Computed values

[MGGAC] YLi3As2 (P-3m1, no. 164), lattice fixed to that of Li3AcAs2: electron band mass = 0.45 m_0
[HISS+SOC] GaAl3P3Bi (R3m): electron band mass = 0.26 m_0
[HLE16] BaSeI (Immm) (remark: doubtful): electron band mass = 1.48 m_0
[HSE06+D3] CBr3F3Ge (C2/m, no. 12), lattice fixed to that of CCl3F3Ge: electron band mass = 1.44 m_0
[r2SCAN] AlSc2YN4 (Pmmm, no. 47): electron band mass = 0.30 m_0
[PBEsol] ZrSiC2 (P3m1, no. 156): electron band mass = 0.30 m_0
[HSE06] Al3B2P5 (I-4m2, no. 119): electron band mass = 0.35 m_0
[r2SCAN+rVV10+SOC] Si2H7NS (Cc, no. 9): electron band mass = 0.68 m_0
[PBEsol] Ta2Mg2O7 (C2/m, no. 12), [100] axis strained uniaxially by -1.5%: electron band mass = 1.74 m_0
[AM05] HfSn3O8 (C2/m): electron band mass = 0.27 m_0
[PBEsol] La2ScInO6 (C2/m): electron band mass = 0.86 m_0
[mBEEF] ScAgMgSe3 (Cm, no. 8): electron band mass = 1.72 m_0